DFT results

| Crystal | Case | Theory | Remark | Magnetic moment [μB/atom] |
|---|---|---|---|---|
| Ta3CrSe8 | sheet | HSE06 | doubtful | 0.16 |